Computed values

A (101)-oriented surface of Mg3Ge2 in P43212 (t_film = 9.9 Å) was studied in PBEsol, where its surface energy γ equals 0.73 J/m2. La2NiTiO6 in R-3 was studied in HSE06 (remark: not the ground state), where its calculated electronic band gap equals 4.25 eV. Within TASK, the (001) surface of ScPdP in Pnma (14.9 Å film) is found to have a calculated electronic band gap of 0.00 eV. MgPbSSe in P2/m was studied in HSE06, where its calculated largest eigenvalue gap in the neighborhood of the Fermi level equals 1.233 eV and its calculated highest occupied to lowest unoccupied eigenvalue gap equals 1.233 eV. Ti4Co3Ni in Amm2 was studied in r2SCAN, where its DOS near E_F (about ±0.4 eV) equals 0.786 states/eV per atom. Within HSE06, a neutral Cl vacancy in a sheet of ZrBrCl (36-atom cell) is found to have an IP of 4.39 eV. A (110)-oriented surface of Cs3Au2Br in P4/mmm (t_film = 8.9 Å) was studied in MS1, where its IP equals 4.16 eV. Within r2SCAN, Bi5Se8 in F-43m is found to have an a of 12.07 Å. Within PBEsol, a (010)-oriented surface of Ag2NiGaF8 in Cmmm (t_film = 11.1 Å) (remark: doubtful) is found to have an E_vac − E_F of 7.07 eV. Within EAM (force field), Co2AgCu2Al5 in Cm (remark: doubtful: it relaxed to a cell whose proportions differ from the given one's by over 8%) is found to have a volume per atom of 15.6 A^3/atom. Within HSE06, a (010)-oriented surface of YNbN2O in Pmc21 (t_film = 18.5 Å) is found to have an IP of 5.76 eV. Within r²SCAN+SOC, a neutral Ca vacancy in CaZrIr2 in P4/mmm (32-atom cell) is found to have a DOS near E_F (about ±0.4 eV) of 0.372 states/eV per atom.